Simulation summary

Compound, Symmetry, Case, Theory, Remark, Result, lab value
EuGaGe, "P63/mmc, hexagonal", "neutral europium self-interstitial, supercell size: 36 atoms", r2SCAN, doubtful, density of states within about 0.4 eV of the Fermi level 1.728 states/eV per atom, -
Ca4InSnGe4, P4/m, -, SevenNet-l3i5 (machine-learned potential), -, elastic constant C44 19.68 GPa; highest zone-centre vibration of the computed cell 189.0 cm⁻¹; Poisson's ratio (Hill average) 0.320; longitudinal speed of sound in a polycrystal 3.848 km/s; transverse speed of sound in a polycrystal 1.980 km/s; elastic Debye temperature 226.9 K, -
Ra2GeO4(100) surface, "I4/mmm, tetragonal", film thickness 10.1 Å, HISS, -, calculated smallest direct gap 3.218 eV, -
NbSn3S8, "P3m1, trigonal", "iodine incorporated on the sulfur sublattice (site 3 of 8), site fraction 1/24", BEEF-vdW, -, density of states within about 0.4 eV of the Fermi level 0.325 states/eV per atom, -
MgCd2Zn2O5, "Cm, monoclinic", "neutral cadmium antisite on the zinc site, supercell size: 30 atoms", HSE06, -, calculated widest gap near the Fermi level 1.881 eV; calculated gap between filled and empty levels 1.881 eV, -
zinc-blende ZnSe, "F-43m, cubic", "boron incorporated on the zinc sublattice, site fraction 1/16", r2SCAN, -, substitution energy 4.10 eV, -
Ge3Se2Te, "P21/m, monoclinic", "arsenic incorporated on the tellurium sublattice, site fraction 1/8", AM05, doubtful: it includes the strain energy of another functional's geometry, substitution energy 0.37 eV, -
CdSn3Se4(10-10) surface, "R-3m, rhombohedral", film thickness 6.0 Å, PBEsol, -, ionization potential 4.78 eV, -
MnS2, "R-3m, rhombohedral", -, rev-vdW-DF2, -, density of states within about 0.2 eV of the Fermi level 0.492 states/eV per atom; spin polarisation near the Fermi level -17.08 %; largest spin moment on one atom 2.731 μB, "MnS2 (pyrite, Pa-3): ordered moment = 5 μB (for Mn)"
Ba3Mg2(110) surface, "P4/mmm, tetragonal", film thickness 9.1 Å, r2SCAN, -, density of states within about 0.2 eV of the Fermi level 1.273 states/eV per atom, -
Cu11Sb3, Pm, "neutral Sb vacancy (site 1 of 3), 28-atom cell, Cu-rich", r²SCAN-L, doubtful: it includes the strain energy of another functional's geometry, formation energy 1.26 eV, -
IrBi2(001) surface, "C2/m, monoclinic", film thickness 11.7 Å, HSE06, doubtful: it includes the strain energy of another functional's geometry, surface energy 0.51 J/m2, -
In3Ga5P2Sb6, "Pmm2, orthorhombic", "selenium incorporated on the phosphorus sublattice (next to 2 Ga and 2 In), site fraction 1/4", PBEsol, -, substitution energy -0.23 eV, -
Y8GaP3Se4, "R-3m, rhombohedral", "neutral selenium antisite on the phosphorus site, 32-atom supercell, elemental reference states", optB86b-vdW, doubtful: it includes the strain energy of another functional's geometry, formation energy -0.26 eV, -
Zr2AuGe2, "P4/mbm, tetragonal", -, LDA, -, volume 17.5 Å³/atom, -
SrMnGe(100) surface, "P4/nmm, tetragonal", film thickness 6.0 Å, PBEsol+DMFT, -, largest lasting moment of a d shell in the paramagnet 2.686 μB; largest instantaneous moment of a d shell 3.049 μB, -
Sr2FeAuO6, "R-3, rhombohedral", "calcium incorporated on the strontium sublattice, site fraction 1/6", PBEsol, not the ground state; doubtful, substitution energy 0.05 eV, -
MgPd3Au3, P63/m, "Cu substituting for Pd, 1 in 12", PBEsol, -, density of states within about 0.4 eV of the Fermi level 0.346 states/eV per atom, -
BaScSn, "P4/nmm, tetragonal", -, r2SCAN, -, lattice constant a 5.051 Å; lattice constant c 8.052 Å; density 4.867 g/cm³; mean distance to the nearest neighbour 3.222 Å; shortest distance between two atoms 2.980 Å, -
La6Pt4CuAuIn6, P-62m, -, HSE12s, -, density of states within about 0.4 eV of the Fermi level 0.513 states/eV per atom; energy of mixing from La3Pt2CuIn3 and La3Pt2AuIn3 in the P-62m structure 1.862 meV/atom, -
rock-salt PbSe, "Fm-3m, cubic", "tellurium incorporated on the lead sublattice, site fraction 1/16", r²SCAN+rVV10, "doubtful: the moment doesn't fit the electron count, so bands are partly filled on this k-mesh", net spin moment of the cell 1 μB; largest spin moment on one atom 0.454 μB, -
CsK2InBr4, "I4/mmm, tetragonal", -, PET-OMAD-S (machine-learned potential), -, elastic constant C44 3.36 GPa; highest zone-centre vibration of the computed cell 121.6 cm⁻¹; Poisson's ratio (Hill average) 0.307; longitudinal speed of sound in a polycrystal 2.582 km/s; transverse speed of sound in a polycrystal 1.363 km/s; elastic Debye temperature 134.9 K, -
NbCo4Ni, F-43m, "neutral Nb vacancy, 24-atom cell", AM05, -, density of states within about 0.4 eV of the Fermi level 1.456 states/eV per atom; spin polarisation near the Fermi level -62.20 %; net spin moment of the cell 23.08 μB; largest spin moment on one atom 1.473 μB, -
ZrIr2Ni, P4/mmm, "Hf substituting for Zr, 12.5% Hf", r2SCAN, -, lattice constant a 3.929 Å; lattice constant c 3.806 Å; mean distance from the doped site to its 12 nearest neighbours 2.743 Å; change in volume per atom -0.123 %, -
Au5Al, -, "(10-10) slab, ~13 Å slab cut parallel to {11-20} of the hexagonal parent structure, with Hg occupying the outermost Au sites", HSE06, -, density of states within about 0.2 eV of the Fermi level 0.275 states/eV per atom, -
Sc5ZrRh6, "Cmmm, orthorhombic", -, r2SCAN, -, density of states within about 0.4 eV of the Fermi level 0.474 states/eV per atom, -
Zr3CoSi2(100) surface, "Pnma, orthorhombic", film thickness 10.5 Å, LDA, -, density of states within about 0.2 eV of the Fermi level 0.701 states/eV per atom, -
LaRh4In6(100) surface, "I-42m, tetragonal", film thickness 10.3 Å, HSE06, doubtful: it includes the strain energy of another functional's geometry, surface energy 1.40 J/m2, -
Sc6Te4S, C2/m, -, r2SCAN, -, mean distance from S to its 6 nearest neighbours 2.482 Å; mean distance from Te to its 6 nearest neighbours 2.942 Å, -
Au4In2Sb, R-3m, "(10-11) surface, 9.3 Å film", LDA, "doubtful: the cells may differ in a second way, such as a distortion that only some of them made, so their differences needn't come from the stated change", work function 4.72 eV, -
Ru2Al3, "I4/mmm, tetragonal", -, LDA, -, density of states within about 0.4 eV of the Fermi level 0.341 states/eV per atom, -
Ta3Nb3Co7, "R3m, rhombohedral", "tin incorporated on the tantalum sublattice (16-fold site), site fraction 1/12", PBEsol, -, density of states within about 0.4 eV of the Fermi level 1.180 states/eV per atom, -